compound & space group & functional & computed minimum vertical band gap [eV] \\
\hline
ScGa2N3 & Imm2 & DD-RSH-CAM & 4.100 \\